{"compound": "MgZnO2 (Pmc21) with 12.5% of the Mg sites occupied by Sb (2.6×10²¹ cm⁻³)", "system": "ordered alloy, periodic array of neutral dopants, at the undoped r2SCAN lattice, site symmetry m, no spin-orbit coupling", "method": "TASK on r2SCAN geometries", "remark": "not checked against measurements; the host is distorted throughout the cell; another form is close in energy, and other methods may prefer it", "computed centroid of the majority-spin Sb p-derived in-gap level, measured from the valence band maximum [eV]": 3.24, "computed lower band edge of the majority-spin Sb p defect band within the gap, above E_V [eV]": 3.18, "computed E_top of the majority-spin Sb p gap level − E_VBM [eV]": 3.28, "occupied fraction of the majority-spin Sb p-derived defect level in the energy gap [%]": 100, "fraction of the majority-spin Sb p in-gap state localized on Sb [%]": 53}